Computed values

- freestanding (110)-oriented tetragonal ZrO2 (P42/nmc) thin film with a thickness of 6 cation layers, indexed on a 3.6 × 3.6 × 5.2 Å cell, with 2 HCl taken up on each face per 26 Å² cell: r2SCAN+rVV10 (remark: not checked against measurements; it may have no barrier to the lower form; only metastable) interlayer separation Δz between cation planes 1 and 2 (plane 1 at the surface, two-face average) 2.515 angstrom, interlayer separation Δz between cation planes 2 and 3 (plane 1 at the surface, two-face average) 2.560 angstrom, interlayer separation Δz between cation planes 3 and 4 (plane 1 at the surface, two-face average) 2.547 angstrom
- free-standing (010) slab of polar orthorhombic (Pca21) Hf0.5Zr0.5O2 with 8 cation layers, polar axis c, Hf and Zr in alternate planes, bare: r2SCAN+rVV10 (remark: not checked against measurements) interlayer separation Δz between cation planes 1 and 2 (plane 1 at the surface, two-face average) 2.264 angstrom, interlayer separation Δz between cation planes 2 and 3 (plane 1 at the surface, two-face average) 2.701 angstrom, interlayer separation Δz between cation planes 3 and 4 (plane 1 at the surface, two-face average) 2.333 angstrom, interlayer separation Δz between cation planes 4 and 5 (plane 1 at the surface, two-face average) 2.697 angstrom
- free-standing (110) slab of polar orthorhombic (Pca21) HfO2 with 16 cation layers, polar axis c, bare: r2SCAN+rVV10 (remark: not checked against measurements) interlayer separation Δz between cation planes 1 and 2 (plane 1 at the surface, two-face average) 1.300 angstrom, interlayer separation Δz between cation planes 2 and 3 (plane 1 at the surface, two-face average) 2.199 angstrom, interlayer separation Δz between cation planes 3 and 4 (plane 1 at the surface, two-face average) 1.498 angstrom, interlayer separation Δz between cation planes 4 and 5 (plane 1 at the surface, two-face average) 2.079 angstrom, interlayer separation Δz between cation planes 5 and 6 (plane 1 at the surface, two-face average) 1.553 angstrom, interlayer separation Δz between cation planes 6 and 7 (plane 1 at the surface, two-face average) 2.052 angstrom